Task: estimate the r2SCAN+U result for Cs3PuBr6 (P21/c).
Answer: nearest neighbours (Pu–Br) 2.87 Å and nearest neighbours (Cs–Br) 3.53 Å

Q: What does r2SCAN give for Y7Mg2Co2 (Imm2)?
A: The nearest neighbours (Y–Co) is 2.70 Å and the nearest neighbours (Y–Mg) is 3.23 Å.